Calculated properties

formula & symmetry & system & method & remark & result \\
\hline
BeAl₂SiN₄ & I4̄2m, tetragonal & - & DFT (r2SCAN) & without LO-TO splitting & highest zone-center phonon frequency 822 cm⁻¹ \\
RbO₃Br & R3m, rhombohedral & - & DFT (PBEsol) & - & volume 17.6 Å³ per atom \\
InAlB2N4 & Pm & on the lattice of GaAlB2N4 & hybrid DFT (HSE06) & - & calculated band gap 4.08 eV \\
V6SiAs & Pm-3 & - & DFT-LDA & - & density of states within about 0.2 eV of the Fermi level 1.227 states/eV per atom \\
NbCo3Al2 & P4/mmm & at 20 GPa & DFT (PBEsol) & without LO-TO splitting & highest zone-center phonon frequency 441 cm⁻¹ \\
CuAlSn₂O₆ & R3, rhombohedral & pressurized to 16 GPa & DFT (PBEsol) & - & lowest optical phonon at the zone centre (negative if imaginary) 101.6 cm⁻¹ \\
2H-YCuO2 & P63/mmc & +1.2% shear strain between [11-20] and [1-100] & AM05 & - & energy relative to the unstrained cell 0.409 meV/atom; shear stress 0.708 GPa \\
NbMoN & Pmn2₁, orthorhombic & - & DFT-LDA & - & volume 12.4 Å³ per atom \\